Pt2Te3 (C2/m), Ag substituting for Pt (next to 6 Te), 1 in 12
functional: SevenNet-l3i5 (machine-learned potential)
energy of substitution: 1.36 eV

(110) Cs2TaBr6 surface (#225), 3.8 Å film
functional: SOGGA
remark: doubtful: it includes the strain energy of another functional's geometry
surface energy γ: 0.11 J/m^2

carborundum (#156), cobalt at the silicon position (CoSi) (site 4 of 5), 1 in 20
functional: r²SCAN+rVV10
energy of substitution: 3.93 eV

Zr2Pt3Se10 (#164)
functional: HSE06+D3(BJ)
D(E) averaged from about 0.4 eV below to about 0.4 eV above E_F: 0.108 states/eV per atom

MnFe2Al (#225)
functional: PBEsol+DMFT
remark: not the ground state
maximum long-time d-shell magnetic moment in the paramagnetic phase: 2.809 Bohr magnetons
highest instantaneous on-site magnetic moment of the d electrons: 3.152 Bohr magnetons

(100) Fr5Br4I surface (#71), 7.9 Å film
functional: PET-MAD-S 1.6+D3(BJ) (machine-learned potential)
surface energy γ: 0.22 J/m^2

chalcopyrite CdSiAs2 (I-42d)
functional: LDA
orientationally averaged effective hole mass (harmonic average): 0.081 m_e

cubic perovskite TlMnCl3 (Pm-3m), neutral Li interstitial, 30-atom cell, from the pure elements
functional: r2SCAN
ΔE_f: 0.26 eV

LiW15 (R-3m), close pair
functional: HSE06
D(E) averaged from about 0.4 eV below to about 0.4 eV above E_F: 0.376 states/eV per atom

Zr3O (#182), rhenium at the zirconium position (ReZr), 1 in 18
functional: r2SCAN
energy of substitution: 2.25 eV

HfPtNi4 (#216), neutral hafnium-site vacancy (VHf), 24-atom cell, from the pure elements
functional: LDA
remark: doubtful: it includes the strain energy of another functional's geometry
ΔE_f: 6.71 eV

ZrS2Br2 (#2), sheet, 2 layers
functional: rVV10
orientationally averaged effective hole mass (harmonic average): 2.728 m_e

(100) SnHg3Se4 surface (#121), 15.7 Å film
functional: PET-OMAD-S (machine-learned potential)
surface energy γ: 0.34 J/m^2

LaY2In3Se6 (C2/m)
functional: LDA (VWN)
calculated band-gap energy: 0.85 eV

Fe2PtCo6 (#12)
functional: PBEsol
volume: 11.2 Å^3/atom

(100) MoPt4 surface (#87), 15.5 Å film
functional: LDA
D(E) averaged from about 0.2 eV below to about 0.2 eV above E_F: 0.818 states/eV per atom

kesterite copper zinc tin sulphide, molybdenum at the tin position (MoSn), 1 in 5
functional: r2SCAN
cell spin magnetic moment: 2 Bohr magnetons

(11-20) W2MoSiC4 surface (#156), 4.7 Å film
functional: r2SCAN
CBM depth below vacuum: 4.47 eV

(100) La5GaSe4 surface (#87), 4.8 Å film
functional: PBEsol
calculated band-gap energy: 0.00 eV

wolframite-type nickel tungsten oxide, bismuth at the nickel position (BiNi), 1 in 4
functional: optPBE-vdW
remark: not the ground state
cell spin magnetic moment: 5 Bohr magnetons
highest spin magnetic moment among all atomic sites: 1.441 Bohr magnetons

Ti2CoAl2 (#107), neutral aluminum-site vacancy (VAl) (12-fold site), 25-atom cell
functional: r2SCAN
mean outward relaxation of the nearest neighbours around the defect: 0.010 Å
largest host-atom relaxation distance: 0.057 Å

CdHg2Se3 (Cc), (010) surface, 19.5 Å film
functional: r2SCAN
surface energy γ: 0.27 J/m^2

Ru2CoCu (P-6m2), (11-20) surface, 5.2 Å film
functional: HSE06
calculated band-gap energy: 0.00 eV

SrCaMg4As2P2 (#65)
functional: r2SCAN
remark: doubtful
orientationally averaged effective hole mass (harmonic average): 0.477 m_e